Calculated properties

| Crystal | Space group | Theory | Electron-phonon coupling λ with 0.1 holes per atom in r2SCAN | Logarithmic mean energy of the phonons that couple with 0.1 holes per atom in r2SCAN [meV] | Superconducting temperature by anisotropic theory with 0.1 holes per atom in r2SCAN [K] | Superconducting temperature with 0.1 holes per atom in r2SCAN [K] |
|---|---|---|---|---|---|---|
| Ag2HgGeSe2S2 | C2 | DFT-r2SCAN | 0.60 | 5.7 | 1.3 | 1.2 |